According to HSE06 on r²SCAN geometries, a Zn atom (bonded to 4 O; 2.53 Å from the defect) at interstitial H (charge -1; as a hydroxyl; nearest metals Zn at 2.5 Å, Zn at 2.5 Å, Zn at 3.3 Å, Zn at 3.4 Å and Zn at 3.6 Å) in amorphous Ga-Zn-O with Ga:Zn = 1:5 (remark: such values missed their lab check; a learned potential made the glass; it may ionize in a larger cell; metals trap two of the electrons, and in HSE06 such forms are almost never as stable as charge +1) has a quadrupole coupling C_Q of ⁶⁷Zn of -7.5 MHz.
According to HSE06 on r²SCAN geometries, a Zn atom (bonded to 4 O; 3.94 Å from the defect) at interstitial H (charge +1; as a hydroxyl; nearest metals In at 2.5 Å, Zn at 2.5 Å, Zn at 2.6 Å, Zn at 2.8 Å and Zn at 2.8 Å) in amorphous In-Zn oxide (In:Zn = 1:5) (remark: such values missed their lab check; a learned potential made the glass; includes a lasting rearrangement of the glass) has a quadrupole coupling C_Q of ⁶⁷Zn of 34.1 MHz.
According to LAK on r²SCAN geometries, a Zn atom (bonded to 4 O and 1 H; to 4 O without the defect; 1.82 Å from the defect) at interstitial H (charge -1; as H on metal; nearest metals Zn at 1.7 Å, Zn at 1.8 Å, Ga at 3.0 Å, Ga at 3.1 Å and Ga at 3.1 Å) in amorphous Ga-Zn oxide (Ga:Zn = 1:1) (remark: such values missed their lab check; a learned potential made the glass; usually not the lowest form at this charge; the sign means little, as η is near 1) has a quadrupole coupling C_Q of ⁶⁷Zn of 23.9 MHz.